Calculated properties

Compound, Space group, Theory, Remark, Formation enthalpy [eV/atom]
Co4HfZrSi4, C2/m, DFT (PBEsol), -, -0.9
NbW2C3, P63/mmc, PET-OMat-S (machine-learned potential), -, -0.1
CdCu₂O₃, #156, DFT (PBEsol), -, -0.6
double perovskite Ba₂NiMoO₆, -, DFT (PBE), doubtful: it includes the strain energy of another functional's geometry, -2.3